DFT (PBEsol) predicts that Re diffusion along the Σ3 (111)[1-10] symmetric tilt grain boundary in bcc Mo (remark: the same calculation in r2SCAN missed its lab check) has an E_m of the substitutional Re–Mo vacancy pair along [1-10] of 1.36 eV, an E_m of the substitutional Re–Mo vacancy pair along [11-2] of 1.92 eV, a Re interstitial(cy) migration barrier along [1-10] of 1.42 eV and a Re interstitial(cy) migration barrier along [11-2] of 1.43 eV.